Relaxed structures from a DFT study of atomic Si adsorbed on Ru(0001) precovered with 11.8 Si per nm²

They can include metastable forms and reference structures, such as a clean host or a free molecule. Learned potentials proposed many of the starting structures, and made any amorphous part.

A slab (Ru64Si13), relaxed in rev-vdW-DF2 with the first 32 atoms held:
77
Lattice="10.8425 0 0 -5.4212 9.3898 0 0 0 22.5" pbc="T T F"
Ru 0 1.565 6
Ru 2.711 1.565 6
Ru 5.421 1.565 6
Ru 8.132 1.565 6
Ru -1.355 3.912 6
Ru 1.355 3.912 6
Ru 4.066 3.912 6
Ru 6.777 3.912 6
Ru -2.711 6.26 6
Ru 0 6.26 6
Ru 2.711 6.26 6
Ru 5.421 6.26 6
Ru -4.066 8.607 6
Ru -1.355 8.607 6
Ru 1.355 8.607 6
Ru 4.066 8.607 6
Ru 1.355 0.783 8.138
Ru 4.066 0.783 8.138
Ru 6.777 0.783 8.138
Ru 9.487 0.783 8.138
Ru 0 3.13 8.138
Ru 2.711 3.13 8.138
Ru 5.421 3.13 8.138
Ru 8.132 3.13 8.138
Ru -1.355 5.477 8.138
Ru 1.355 5.477 8.138
Ru 4.066 5.477 8.138
Ru 6.777 5.477 8.138
Ru -2.711 7.825 8.138
Ru 0 7.825 8.138
Ru 2.711 7.825 8.138
Ru 5.421 7.825 8.138
Ru 0.003 1.572 10.208
Ru 2.722 1.571 10.231
Ru 8.124 1.576 10.222
Ru -1.356 3.9 10.236
Ru 1.361 3.917 10.221
Ru 6.775 3.894 10.24
Ru -2.715 6.264 10.222
Ru 0.008 6.262 10.232
Ru -4.083 8.586 10.239
Ru -1.343 8.594 10.241
Ru 4.101 8.583 10.243
Ru 5.435 1.556 10.256
Ru 4.073 3.924 10.277
Ru 2.731 6.24 10.28
Ru 5.39 6.279 10.274
Ru 1.368 8.608 10.275
Ru 1.369 0.815 12.3
Ru 4.056 0.755 12.339
Ru 9.487 0.826 12.277
Ru -1.385 5.469 12.327
Ru 6.796 5.459 12.319
Ru -2.7 7.829 12.348
Ru 6.795 0.804 12.438
Ru 0.012 3.102 12.359
Ru 2.662 3.104 12.371
Ru 5.439 3.103 12.386
Ru 8.155 3.154 12.442
Ru 1.301 5.455 12.366
Ru -0.002 7.827 12.447
Ru 2.74 7.822 12.408
Ru 4.034 5.444 12.737
Ru 5.45 7.894 12.735
Si 5.355 1.401 14.338
Si 1.381 2.236 14.312
Si -1.295 2.253 14.301
Si 3.981 3.442 14.336
Si -2.726 4.801 14.313
Si 5.803 6.166 14.333
Si -3.83 8.935 14.343
Si -0.302 6.179 14.359
Si 2.243 6.349 14.355
Si -1.376 8.561 14.378
Si 1.525 8.695 14.425
Si 3.981 9.05 14.36
Si 4.009 5.398 15.642

A slab (Ru64Si13), relaxed in rev-vdW-DF2 with the first 32 atoms held:
77
Lattice="10.8425 0 0 -5.4212 9.3898 0 0 0 22.5" pbc="T T F"
Ru 0 1.565 6
Ru 2.711 1.565 6
Ru 5.421 1.565 6
Ru 8.132 1.565 6
Ru -1.355 3.912 6
Ru 1.355 3.912 6
Ru 4.066 3.912 6
Ru 6.777 3.912 6
Ru -2.711 6.26 6
Ru 0 6.26 6
Ru 2.711 6.26 6
Ru 5.421 6.26 6
Ru -4.066 8.607 6
Ru -1.355 8.607 6
Ru 1.355 8.607 6
Ru 4.066 8.607 6
Ru 1.355 0.783 8.138
Ru 4.066 0.783 8.138
Ru 6.777 0.783 8.138
Ru 9.487 0.783 8.138
Ru 0 3.13 8.138
Ru 2.711 3.13 8.138
Ru 5.421 3.13 8.138
Ru 8.132 3.13 8.138
Ru -1.355 5.477 8.138
Ru 1.355 5.477 8.138
Ru 4.066 5.477 8.138
Ru 6.777 5.477 8.138
Ru -2.711 7.825 8.138
Ru 0 7.825 8.138
Ru 2.711 7.825 8.138
Ru 5.421 7.825 8.138
Ru 0.005 1.565 10.213
Ru 2.72 1.57 10.223
Ru 8.117 1.578 10.235
Ru -1.36 3.904 10.234
Ru 1.369 3.91 10.241
Ru 6.785 3.895 10.232
Ru -2.701 6.275 10.232
Ru 2.717 6.257 10.23
Ru 5.405 6.289 10.238
Ru 4.088 8.573 10.248
Ru 5.433 1.554 10.253
Ru 4.075 3.911 10.262
Ru 0.013 6.267 10.255
Ru -4.083 8.582 10.265
Ru -1.349 8.595 10.282
Ru 1.354 8.603 10.289
Ru 1.36 0.839 12.309
Ru 9.479 0.813 12.27
Ru -0.017 3.106 12.334
Ru -1.369 5.474 12.334
Ru 6.786 5.479 12.282
Ru 4.041 0.793 12.368
Ru 6.785 0.802 12.43
Ru 2.705 3.13 12.395
Ru 5.438 3.134 12.378
Ru 1.386 5.467 12.385
Ru 4.073 5.49 12.377
Ru -2.703 7.821 12.431
Ru 2.715 7.801 12.385
Ru 8.144 3.153 12.462
Ru -0.005 7.813 12.527
Ru 5.419 7.849 12.819
Si 5.381 1.57 14.33
Si 9.41 2.179 14.289
Si 7.926 4.753 14.287
Si 5.614 5.974 14.332
Si 3.869 8.962 14.321
Si 0.983 2.137 14.384
Si 4.341 3.949 14.406
Si 1.498 8.744 14.448
Si -3.967 9.008 14.384
Si 2.026 4.232 14.525
Si -1.347 6.548 14.532
Si -1.578 8.898 14.489
Si 0.965 6.445 14.565

A slab (Ru64Si13), relaxed in rev-vdW-DF2 with the first 32 atoms held:
77
Lattice="10.8425 0 0 -5.4212 9.3898 0 0 0 22.5" pbc="T T F"
Ru 0 1.565 6
Ru 2.711 1.565 6
Ru 5.421 1.565 6
Ru 8.132 1.565 6
Ru -1.355 3.912 6
Ru 1.355 3.912 6
Ru 4.066 3.912 6
Ru 6.777 3.912 6
Ru -2.711 6.26 6
Ru 0 6.26 6
Ru 2.711 6.26 6
Ru 5.421 6.26 6
Ru -4.066 8.607 6
Ru -1.355 8.607 6
Ru 1.355 8.607 6
Ru 4.066 8.607 6
Ru 1.355 0.783 8.138
Ru 4.066 0.783 8.138
Ru 6.777 0.783 8.138
Ru 9.487 0.783 8.138
Ru 0 3.13 8.138
Ru 2.711 3.13 8.138
Ru 5.421 3.13 8.138
Ru 8.132 3.13 8.138
Ru -1.355 5.477 8.138
Ru 1.355 5.477 8.138
Ru 4.066 5.477 8.138
Ru 6.777 5.477 8.138
Ru -2.711 7.825 8.138
Ru 0 7.825 8.138
Ru 2.711 7.825 8.138
Ru 5.421 7.825 8.138
Ru 0 1.583 10.214
Ru 8.137 1.585 10.224
Ru -1.361 3.878 10.239
Ru 1.364 3.901 10.233
Ru 6.797 3.891 10.248
Ru -2.708 6.262 10.207
Ru 0.005 6.265 10.223
Ru 5.42 6.292 10.234
Ru -4.076 8.572 10.239
Ru 1.367 8.588 10.247
Ru 2.737 1.584 10.27
Ru 5.414 1.576 10.262
Ru 4.06 3.917 10.255
Ru 2.701 6.273 10.256
Ru -1.351 8.611 10.265
Ru 4.082 8.572 10.252
Ru 1.351 0.796 12.288
Ru 6.789 0.791 12.311
Ru 9.495 0.8 12.283
Ru -1.386 5.452 12.304
Ru 1.308 5.476 12.35
Ru 6.804 5.468 12.299
Ru 0.011 3.082 12.374
Ru 5.415 3.114 12.38
Ru 4.061 5.503 12.361
Ru -2.697 7.808 12.366
Ru -0.013 7.824 12.444
Ru 4.077 0.801 12.472
Ru 2.692 7.802 12.535
Ru 2.695 3.169 12.553
Ru 5.451 7.838 12.749
Ru 8.136 3.125 12.783
Si 6.562 2.102 14.35
Si -2.762 5.011 14.343
Si 5.668 5.982 14.318
Si -3.812 8.877 14.313
Si -1.146 2.079 14.351
Si 1.386 2.081 14.357
Si -0.419 6.192 14.357
Si -1.329 8.532 14.426
Si 1.332 8.845 14.41
Si 3.976 8.952 14.356
Si 4.091 2.283 14.499
Si 2.008 6.328 14.487
Si 3.688 4.639 14.6

A slab (Ru64Si13), relaxed in rev-vdW-DF2 with the first 32 atoms held:
77
Lattice="10.8425 0 0 -5.4212 9.3898 0 0 0 22.5" pbc="T T F"
Ru 0 1.565 6
Ru 2.711 1.565 6
Ru 5.421 1.565 6
Ru 8.132 1.565 6
Ru -1.355 3.912 6
Ru 1.355 3.912 6
Ru 4.066 3.912 6
Ru 6.777 3.912 6
Ru -2.711 6.26 6
Ru 0 6.26 6
Ru 2.711 6.26 6
Ru 5.421 6.26 6
Ru -4.066 8.607 6
Ru -1.355 8.607 6
Ru 1.355 8.607 6
Ru 4.066 8.607 6
Ru 1.355 0.783 8.138
Ru 4.066 0.783 8.138
Ru 6.777 0.783 8.138
Ru 9.487 0.783 8.138
Ru 0 3.13 8.138
Ru 2.711 3.13 8.138
Ru 5.421 3.13 8.138
Ru 8.132 3.13 8.138
Ru -1.355 5.477 8.138
Ru 1.355 5.477 8.138
Ru 4.066 5.477 8.138
Ru 6.777 5.477 8.138
Ru -2.711 7.825 8.138
Ru 0 7.825 8.138
Ru 2.711 7.825 8.138
Ru 5.421 7.825 8.138
Ru 0.004 1.566 10.234
Ru 2.719 1.579 10.245
Ru 5.431 1.558 10.222
Ru 8.132 1.569 10.224
Ru -1.351 3.906 10.239
Ru 1.366 3.905 10.229
Ru 6.782 3.905 10.23
Ru -2.702 6.275 10.223
Ru 0.003 6.274 10.23
Ru 2.718 6.26 10.245
Ru 4.06 3.912 10.255
Ru 5.409 6.274 10.261
Ru -4.078 8.581 10.257
Ru -1.341 8.587 10.261
Ru 1.345 8.594 10.277
Ru 4.088 8.582 10.258
Ru 1.361 0.801 12.33
Ru 4.068 0.794 12.319
Ru 9.477 0.807 12.319
Ru 5.43 3.123 12.347
Ru -1.39 5.464 12.338
Ru 1.329 5.452 12.332
Ru 6.814 5.461 12.341
Ru 6.772 0.81 12.366
Ru 0.008 3.09 12.381
Ru 8.16 3.137 12.393
Ru -2.707 7.822 12.374
Ru 2.706 7.816 12.43
Ru 2.682 3.119 12.467
Ru 4.044 5.46 12.458
Ru -0.02 7.806 12.644
Ru 5.432 7.824 12.745
Si 5.399 1.594 14.277
Si 1.321 2.222 14.341
Si 9.491 2.278 14.323
Si -2.678 4.723 14.315
Si 5.594 5.793 14.343
Si -0.084 5.903 14.314
Si 2.512 6.154 14.321
Si 4.117 3.781 14.385
Si -1.397 8.813 14.361
Si 1.38 8.805 14.411
Si -3.797 8.92 14.362
Si 3.783 8.973 14.357
Si 5.39 7.793 15.602

A slab (Ru64Si13), relaxed in rev-vdW-DF2 with the first 32 atoms held:
77
Lattice="10.8425 0 0 -5.4212 9.3898 0 0 0 22.5" pbc="T T F"
Ru 0 1.565 6
Ru 2.711 1.565 6
Ru 5.421 1.565 6
Ru 8.132 1.565 6
Ru -1.355 3.912 6
Ru 1.355 3.912 6
Ru 4.066 3.912 6
Ru 6.777 3.912 6
Ru -2.711 6.26 6
Ru 0 6.26 6
Ru 2.711 6.26 6
Ru 5.421 6.26 6
Ru -4.066 8.607 6
Ru -1.355 8.607 6
Ru 1.355 8.607 6
Ru 4.066 8.607 6
Ru 1.355 0.783 8.138
Ru 4.066 0.783 8.138
Ru 6.777 0.783 8.138
Ru 9.487 0.783 8.138
Ru 0 3.13 8.138
Ru 2.711 3.13 8.138
Ru 5.421 3.13 8.138
Ru 8.132 3.13 8.138
Ru -1.355 5.477 8.138
Ru 1.355 5.477 8.138
Ru 4.066 5.477 8.138
Ru 6.777 5.477 8.138
Ru -2.711 7.825 8.138
Ru 0 7.825 8.138
Ru 2.711 7.825 8.138
Ru 5.421 7.825 8.138
Ru 0.005 1.575 10.2
Ru 2.734 1.58 10.218
Ru 8.119 1.579 10.219
Ru -1.359 3.898 10.209
Ru 1.366 3.899 10.211
Ru -2.713 6.272 10.23
Ru 0.005 6.28 10.229
Ru 2.72 6.269 10.231
Ru -4.086 8.574 10.243
Ru 4.095 8.577 10.24
Ru 5.427 1.573 10.275
Ru 4.092 3.898 10.265
Ru 6.755 3.901 10.266
Ru 5.424 6.287 10.262
Ru -1.348 8.587 10.295
Ru 1.357 8.589 10.295
Ru 1.362 0.822 12.268
Ru 9.486 0.821 12.266
Ru -1.341 5.449 12.296
Ru 1.337 5.45 12.299
Ru 4.033 0.777 12.374
Ru 6.81 0.777 12.374
Ru -0.002 3.101 12.383
Ru 2.678 3.118 12.37
Ru 8.161 3.121 12.371
Ru 4.049 5.474 12.408
Ru 6.79 5.476 12.406
Ru 2.729 7.812 12.44
Ru -2.73 7.814 12.451
Ru -0.002 7.815 12.628
Ru 5.417 3.119 12.788
Ru 5.418 7.878 12.882
Si 5.428 1.25 14.343
Si 1.367 2.266 14.289
Si 9.466 2.265 14.288
Si -0.001 5.943 14.283
Si -2.496 6.128 14.337
Si 2.497 6.133 14.335
Si 3.738 3.935 14.427
Si 7.103 3.934 14.426
Si 5.42 5.977 14.416
Si -3.911 9.099 14.377
Si 3.906 9.102 14.373
Si -1.521 8.634 14.456
Si 1.525 8.62 14.454
